Compound; Space group; Functional; Result
AuAlS2; P2/c, No. 13; r2SCAN; "effective mass of electrons at an angle of 18° to the normal of the ab plane 0.16 m_0; electron effective mass along b 0.41 m_0; effective mass of electrons at an angle of 18° to the crystallographic a axis 0.78 m_0"
Ba2VS4; P21/m, No. 11; r2SCAN+rVV10; "electron effective mass along b 2.7 m_0; effective mass of electrons at an angle of 13° to the crystallographic a axis 2.8 m_0; effective mass of electrons at an angle of 13° to the normal of the ab plane 11 m_0"
post-perovskite NaCoF3; -; r2SCAN+U; a-axis electron effective mass 26 m_0
Ga2Cr4O9; P-3c1; r2SCAN+U; "effective mass of conduction electrons within the a–b plane 2.5 m_0; electron effective mass me* along the c direction 48 m_0"